First-principles data

Formula & Symmetry & Method & Remark & ΔE relative to the C2/m ordered structure (39% unlike pairs) [meV/atom] \\
\hline
Sn₃S₄Se₂ & Cm & PBEsol & doubtful: it includes the strain energy of another functional's geometry & 2.406 \\